DFT results

With r2SCAN+SOC, we obtain for electrons in GeF2 [Pnma] a thermopower S with 1e+18 carriers/cm³ at 300 K of -558 μV K⁻¹, a thermopower S with 1e+19 carriers/cm³ at 300 K of -361 μV K⁻¹, a thermopower S with 1e+20 carriers/cm³ at 300 K of -175 μV K⁻¹ and a thermopower S with 1e+21 carriers/cm³ at 300 K of -49 μV K⁻¹. Calculations on calcium iridium oxide (Ca3IrO6) [P2_1/c, #14] (at 300 K) with r2SCAN meta-GGA yield a third-order anharmonic force in classically sampled thermal configurations as a percent of the harmonic force of 16, a four-phonon scattering as a percentage of all scattering of heat-carrying phonons of 17 and a percentage of κ_lat carried by phonon coherences of 17. With HSE06 hybrid DFT, we obtain for Li3LaBi2 [P-3m1] a high-frequency relative permittivity of 14.6, a refractive index (RI) of 3.82, a linear birefringence of 0.027, a reflectivity below the band gap of 0.342 and a clamped-ion polarisability of 28.9 Å³ per formula unit. Calculations on IrAsSe [Pca2_1, #29] with r2SCAN meta-GGA yield a specific heat at constant volume at 298 K of 0.199 J/(g K). With r2SCAN meta-GGA, we obtain for calcium bismuth vanadium oxide (Ca2BiVO6) [Cmc2_1, #36] (at 300 K) a phonon frequency below which 50% of the heat is carried for a grain size of 100 nm of 49 cm-1 and a phonon frequency below which 90% of the heat is carried for a grain size of 100 nm of 370 cm-1. Calculations on TeSe5 [C2, #5] with r2SCAN+rVV10 and r2SCAN yield an electron Fröhlich parameter α_e of 0.162, an electron-polaron binding energy E_b of 2.5 meV, a polaron effective mass m*_p (electron) of 0.18 m₀ and an effective LO phonon energy ħω_LO of 15 meV. Calculations on manganese iron niobium oxide (Mn2FeNbO6) [R3, #146] with r2SCAN+U yield a magnetic moment of 0.00 μB/atom. Calculations on Yb2Ba3O5Cl2 [I4/mmm, #139] with HSE06 hybrid DFT yield a high-frequency relative permittivity of 3.53, a refractive index (RI) of 1.88, a linear birefringence of 0.013, a reflectivity below the band gap of 0.093 and a clamped-ion polarisability of 25.8 Å³ per formula unit. Calculations on Hf2FePtSb2 [I-42d] (at 300 K) with r2SCAN meta-GGA yield a phonon frequency at which cumulative κ_lat reaches 50% of the total of 56 cm-1 and a phonon frequency at which cumulative κ_lat reaches 90% of the total of 125 cm-1. Calculations on barium molybdenum oxide (BaMo3O10) [P2_1/c, #14] with r2SCAN meta-GGA yield a powder SHG coefficient of 0.00 pm/V and a largest nonlinear optical coefficient d with fundamental and second harmonic polarised in the same direction of 0.00 pm/V. With r2SCAN meta-GGA, we obtain for Ca3C3Se [P-6m2, #187] an electron Fröhlich parameter α_e of 3.02, an electron-polaron binding energy E_b of 122 meV, a polaron effective mass m*_p (electron) of 2.8 m₀, a hole Fröhlich coupling constant of 2.14, a binding energy of the hole polaron of 84 meV and an effective mass of the hole polaron of 1.2 m₀. With r2SCAN+rVV10, we obtain for sodium manganese telluride (Na2MnTe2) [Ibam, #72] a per-axis rms displacement of Na atoms from equilibrium at 298 K of 0.177 angstrom, a per-axis rms displacement of Mn atoms from equilibrium at 298 K of 0.132 angstrom and a per-axis rms displacement of Te atoms from equilibrium at 298 K of 0.142 angstrom. With r2SCAN meta-GGA, we obtain for tantalum germanide (TaGe) [P2_13, #198] a per-axis rms displacement of Ta atoms from equilibrium at 298 K of 0.058 angstrom and a per-axis rms displacement of Ge atoms from equilibrium at 298 K of 0.068 angstrom. Calculations on barium yttrium oxide (BaY2O4) [Cmcm, #63] (at 600 K) with r2SCAN meta-GGA yield a lattice thermal conductivity κ_L of 3.5 W/m-K, an isotopically pure lattice thermal conductivity of 3.5 W/m-K, a polycrystalline lattice thermal conductivity (100 nm grain size) of 2.8 W/m-K, a phonon thermal diffusivity of 1.4 mm²/s, a heat capacity at constant volume (C_v) of 2.51 MJ/(m³ K) and a C_v-weighted anharmonic phonon linewidth as % of frequency of 4.9. Calculations on barium platinum oxide (BaPtO3) [P6_3mc, #186] with r2SCAN meta-GGA yield a largest thickness-shear coupling k² of 9.3 %, a maximum effective transverse piezoelectric stress constant of a clamped thin film of 0.81 C m⁻² and a highest piezoelectric harvester figure of merit of 4.4 GPa. With r2SCAN meta-GGA, we obtain for ZrNiAl-type RuHfP a per-axis rms displacement of Hf atoms from equilibrium at 0 K of 0.030 angstrom, a per-axis rms displacement of Ru atoms from equilibrium at 0 K of 0.036 angstrom and a per-axis rms displacement of P atoms from equilibrium at 0 K of 0.044 angstrom.